Simulation summary

Task: estimate the r2SCAN+U shifted to the HSE06 gap result for triclinic CoBO₃ (space group P-1).
Answer: direct absorption edge (α = 1 μm⁻¹) 3.37 eV, computed onset–gap separation (E_onset − E_gap) 0.04 eV, direct absorption edge (α = 10 μm⁻¹) 3.42 eV, direct-transition absorption coefficient α(589 nm) 0.00 per μm and theoretical maximum power conversion efficiency of a 0.5 μm thick solar cell from direct absorption 1.8 %

Task: estimate the r2SCAN+U result for monoclinic SrLaMnNbO₆ (space group Pc).
Answer: density of states effective mass for electrons 3.7 m_0, effective density of states in the conduction band at 300 K 1.8e+20 per cm³, energy difference from the first conduction band to the next with the same spin 0.01 eV, valence-band hole effective mass 7.1 m_0, effective hole mass for density of states calculations 9.4 m_0 and effective density of states for holes at T = 300 K 7.2e+20 per cm³

Task: estimate the r2SCAN meta-GGA result for orthorhombic CuAgAl₂ intermetallic (space group Cmcm).
Answer: bulk elastic modulus 105 GPa

Task: estimate the r2SCAN meta-GGA result for tetragonal Nb₂PdAl intermetallic (space group P4/mmm).
Answer: computed band gap 0.0 eV

Q: What does r2SCAN meta-GGA give for tetragonal barium manganese phosphide (BaMn₂P₂) (space group I4/mmm)?
A: The density of states effective mass for electrons is 0.57 m_0, the effective density of states in the conduction band at 300 K is 1.1e+19 per cm³, the energy difference from the first conduction band to the next with the same spin is 0.18 eV, the valence-band hole effective mass is 1.1 m_0, the effective hole mass for density of states calculations is 2.0 m_0 and the effective density of states for holes at T = 300 K is 6.8e+19 per cm³.

Q: What does r2SCAN meta-GGA give for Hf2ON2 (space group P1)?
A: The enthalpy of formation is -2.5 eV atom⁻¹.

Q: What does r2SCAN meta-GGA give for tetragonal CuAlTeO₆ (space group P4₂nm)?
A: The me* (∥ ab) is 9.4 m_0 and the effective mass of electrons along the crystallographic c axis is 6.1 m_0.

Q: What does r2SCAN shifted to the HSE06 gap + spin-orbit coupling give for monoclinic Na₅TlSn₃ intermetallic (space group P2₁/c)?
A: The computed onset–gap separation (E_onset − E_gap) is 0.19 eV, the direct absorption edge (α = 10 μm⁻¹) is 1.08 eV, the direct-transition absorption coefficient α(589 nm) is 64 per μm and the theoretical maximum power conversion efficiency of a 0.5 μm thick solar cell from direct absorption is 11.7 %.